Simulation summary

KLiIrBr6 (space group P-31c, No. 163) by r²SCAN+rVV10 → average volume per atom 30.1 Å³ per atom
NiFe3V2(PO4)6 (space group P1, No. 1) by r²SCAN+U → electron m* at 15° relative to the a axis 9.5 m_0, electron mass 8° off the [01−1] direction 13 m_0, electron mass 10° off the [1−1−1] direction 34 m_0
La2YRu (space group Cmcm, No. 63) by r²SCAN → absorptive part of the interband relative permittivity at 3 eV 16, absorptive part of the interband relative permittivity at 5 eV 4.5
Sc4CoIr2 (space group R-3m, No. 166) by r²SCAN → avg. Bader charge (Sc) 1.50 e, avg. Bader charge (Co) -0.80 e, avg. Bader charge (Ir) -2.60 e
In2(N2H6)F8·2H2O (space group P-1, No. 2) by r²SCAN+rVV10 → first-order pressure coefficient of the electronic gap 40.7 meV/GPa, calculated slope of Eg versus the natural logarithm of volume -1.93 eV, calculated hydrostatic deformation potential of the lowest direct gap (dE/d ln V) -2.24 eV, K 47.4 GPa
La5Mg4Ga4 (space group I4/m, No. 87) by r²SCAN → log-log slope of magnetic moment versus volume 1.90, K 47.8 GPa
Ba3Lu2Zn5O11 (space group F-43m) by r²SCAN → first-order pressure coefficient of the electronic gap 15.0 meV/GPa, calculated slope of Eg versus the natural logarithm of volume -1.63 eV, calculated hydrostatic deformation potential of the lowest direct gap (dE/d ln V) -1.63 eV, K 109 GPa
C10H9ClN2O (space group P-1, No. 2) by r²SCAN+rVV10 → second-order elastic constant C44 5.6 GPa, second-order elastic constant C55 7.0 GPa, second-order elastic constant C66 4.3 GPa, second-order elastic constant C14 0.0 GPa, second-order elastic constant C15 -1.8 GPa, second-order elastic constant C16 1.6 GPa